DFT results

Ni6PbO8 (space group Fm-3m) | r2SCAN+U | calculated band gap: 2.37 eV
HfSr2S4 (space group Pbam) | r2SCAN+rVV10 | formation energy: -2.20 eV per atom
Au4Pd2V5 (space group I4/mmm), double counting: fixed, bands: pbesol, kelvin: 600 | PBEsol+DMFT at 600 K with a fixed double counting | magnetic ions' share of the states at the poorer edge of the gap by DMFT, taken as 0 if there is no gap or a wide band sets it: 0.00 %
Ni2ScLi3 (space group P4/mmm) | r2SCAN | volume: 15.4 Å³ per atom
Co2La3C3 (space group Pm) | r2SCAN | magnetic moment: 0.00 μB per atom
SrGe2Si2O7 (space group R-3) | AFQMC on cohesion (with the RPA's size correction) | cohesive energy by AFQMC: 5.79 eV per atom | share of the cohesive energy that comes from correlation: 33 %
VMnRuAl (space group F-43m), double counting: fixed, bands: r2scan, kelvin: 600 | r2SCAN+DMFT at 600 K with a fixed double counting, paramagnetic | paramagnet's gap by DMFT: 0.0 eV | paramagnet's largest lasting local moment along one axis by DMFT: 0.75 μB | largest instantaneous local moment along one axis by DMFT: 2.05 μB
Sc4YN5 (space group P6_3/mmc) | r2SCAN | magnetic moment: 0.00 μB per atom
Ce2BaO2N2 (space group R-3m) | HSE06 | calculated band gap: 1.99 eV
InGa2AlO6 (space group P21/c) | r2SCAN | volume: 11.1 Å³ per atom
Sr3CoNbN4 (space group C2/c) | r2SCAN | density: 4.85 g/cm³ | energy above competing phases: 206 meV/atom | cohesive energy: 4.82 eV/atom | states at Fermi level: 0.06 per eV per atom
PdFe2Si2 (space group I4/mmm), NM calculation | r2SCAN | volume: 12.9 Å³ per atom